Simulation summary

alpha-quartz SiO2 (P3221, no. 154), (Al_{Si}–K_{i}) defect complex, q = 0, point group C1
functional: r2SCAN meta-GGA
average distance between the defect Al atom and 3 neighboring O atoms: 1.726 Å
total spin moment m_spin: 0 μ_B